{"compound": "amorphous SiO2 with 4.1 OH per nm²", "system": "surface O atom (bonded to Si, and to Si of the adsorbate; 0.4 Å below the adsorbate-free surface's top heavy atom) beside the adsorbed product of the step O-H* + SiMe3Cl → O-SiMe3* + HCl, coverage 0.69 per nm²", "method": "r2SCAN+rVV10", "remark": "one small patch, and a learned potential made the glass; the surface is metastable, as it has a lower form; the product may have lower forms", "O-Si bond distance [Å]": 1.59, "O–Si(ads) bond length [Å]": 1.65}
{"compound": "2H-WS₂:Nb (P63/mmc, 12.5% W-site substitution, [Nb] = 2.3×10²¹ cm⁻³)", "system": "bulk layered material, ordered neutral dopants, lattice constants fixed at pristine r2SCAN+rVV10 values, SOC neglected", "method": "HSE06 on r2SCAN+rVV10 geometries", "remark": "not checked against measurements", "EV − EF (undoped host with the same number of holes in jellium) [eV]": 0.773}
{"compound": "individual cobalt atom adsorbed on the (110) surface of tantalum under an equibiaxial compressive strain of 1.5%", "method": "RPBE", "remark": "the same calculation in r2SCAN+rVV10 missed its lab check on metal adatoms; functionals disagree on its spin", "ΔE_ads from the free atom (negative = exothermic) [eV]": -4.398}
{"compound": "gaseous SnCl2(NMe3)⁺", "system": "doublet, cation of: dichloro(trimethylamine)tin", "method": "ωB97X-D3(BJ)", "ZPVE [eV]": 3.450}